Calculated properties

InSbY3Al3N8 (Pm) by PET-OMat-S+D3(BJ) (machine-learned potential) (remark: doubtful: the cell and its end members may not have kept one structure) → energy relative to the composition-weighted average of In2Y3Al3N8 and Sb2Y3Al3N8 in their Pm forms -1.449 meV per atom